CsCl-type NiTi by GGA-PBEsol -> density of states within about 0.2 eV of the Fermi level 1.387 states/eV per atom, mean Fermi velocity 3.398 10⁵ m/s
GeSi3O8 [C2], +1.6% biaxial strain in the (001) plane, other dimensions held by WC -> hole mass (harmonic mean over directions) 2.299 m_e